reaction Ti(N(CH3)2)2Cl2(g) + Si2Cl6(g) + 3 H2(g) → TiSi2(s) + 2 CH3NCH2(g) + 8 HCl(g)
functional: RPBE//rev-vdW-DF2
remark: this method missed its lab check, putting depositions too far uphill
electronic energy change of the reaction, ΔE: 8.04 eV
free energy of reaction, ΔGr, at 200 °C and a partial pressure of 1 bar for each gas: 4.27 eV
free energy of reaction, ΔGr, at 300 °C and a partial pressure of 1 bar for each gas: 3.56 eV
free energy of reaction, ΔGr, at 400 °C and a partial pressure of 1 bar for each gas: 2.85 eV

monoclinic ZrO2 [P21/c], Re on Zr's site, net spin 0 μB at charge -3 and 1 μB at charge -4, in a metastable form at charge -3
functional: HISS
remark: one charge is never the lowest (negative U); a lower electronic state was found; this method missed its lab check
(3-/4-) level relative to the valence band maximum: 4.84 eV
(3-/4-) level's depth below the conduction band minimum: 1.29 eV

amorphous Si3N4 with 4.3 NH2 and 4.3 NH per nm², reaction NH2* + aniline → NHPh* + NH3 (surface group's replacement), 1.16 nm² cell
functional: RPBE//r2SCAN+rVV10
remark: not checked against measurements; its edge-sharing tetrahedra may be unusually reactive; one patch of a glass that a learned potential made
reaction energy with reactants and products at infinite separation: 0.14 eV
net energy change for adsorption plus surface reaction, starting from separated reactants and excluding product desorption: 0.05 eV
ΔE_des (gaseous product): 0.09 eV

neutral K atom interacting with a neutral Cr atom in vacuum, lowest electronic state found, relative to the separate atoms
functional: scalar-relativistic CCSD(T)
remark: not checked against measurements
interaction potential at an internuclear distance of 0.2 Å: 8744.5 eV
interaction potential at an internuclear distance of 0.25 Å: 5500.4 eV
interaction potential at an internuclear distance of 0.3 Å: 3605.2 eV
interaction potential at an internuclear distance of 0.35 Å: 2443.5 eV
interaction potential at an internuclear distance of 0.4 Å: 1701.9 eV
interaction potential at an internuclear distance of 0.45 Å: 1225.0 eV

the reaction AlClF* → AlCl* + F* on Al/Co-terminated CoAl(110)
functional: r2SCAN+rVV10//rev-vdW-DF2
remark: the same calculation in rev-vdW-DF2 missed its lab check; the slab's lower magnetic state isn't used
activation barrier relative to the adsorbed reactant: 0.71 eV

wurtzite AlN co-doped with Be (16.7% of cation sites) and Si (16.7% of cation sites), stress-free, one quasi-random Al32Be8Si8N48 cell, single domain
functional: r2SCAN
remark: the same calculation in r2SCAN+rVV10 missed its lab check
piezoelectric coefficient d33: 3.9 pm/V
piezoelectric coefficient d31: -1.4 pm/V
piezoelectric coefficient d15: -1.3 pm/V
d33,f (clamped film, along c): 3.12 pm/V

CaF2 [Fm-3m], Li on Ca's site
functional: r2SCAN
distance between Li and its nearest neighbor F in the +1 charge state: 1.93 Å
Li displacement from the ideal lattice site, charge state +1: 0.54 Å
distance between Li and its nearest neighbor F in the 0 charge state: 2.00 Å
Li displacement from the ideal lattice site, charge state 0: 0.47 Å
distance between Li and its nearest neighbor F in the -1 charge state: 2.04 Å
Li displacement from the ideal lattice site, charge state -1: 0.60 Å

gaseous SnF3Br, name: bromotrifluorotin
functional: ωB97X-D3(BJ)
Hirshfeld atomic charge of Sn: 0.82 e
Hirshfeld charge per F atom: -0.26 e
Hirshfeld atomic charge of Br: -0.04 e